First-principles data

- O vacancy with added H near the interface of orthorhombic Hf0.5Zr0.5O2(100) on amorphous SiO2, 5.7 Å into the amorphous SiO2 from interface 1: r²SCAN (remark: one site in one model; the passivant doesn't stay bonded at the defect; includes a wider rearrangement of the stack; the same calculation in HSE06 missed its lab check) CTL (+3/+1) relative to the o-Hf0.5Zr0.5O2 VBM 1.45 eV
- complex of one oxygen vacancy and 2 hydrogen atoms near the interface of orthorhombic-phase Hf0.5Zr0.5O2(100) on amorphous Al2O3, 0.0 Å into the amorphous Al2O3 from interface 1: HSE06 (remark: one site in one model; the passivant doesn't stay bonded at the defect; a nearby site is lower; a lower state of another sort isn't counted; its depth differs with its charge; this method missed its lab check) CTL (+4/+2) relative to the o-Hf0.5Zr0.5O2 VBM 2.83 eV